1. reaction Ni(dmap)* → Ni* + dmap* on Al/Ni-terminated NiAl(110) precovered with 5.3 Al(CH3) per nm², 0.94 nm² cell, dmap: 1-dimethylamino-2-propoxide: harmonic transition-state theory on r²SCAN+rVV10//rev-vdW-DF2 (remark: the same calculation in rev-vdW-DF2 missed its lab check on clean surfaces' barriers; an adsorbed state may be short-lived; the saddle has no imaginary mode on a rigid slab; a lower path may have been missed; DFT didn't follow the whole path) log10(k_rev/s⁻¹) at 300 °C, per site at unit coverages 1.1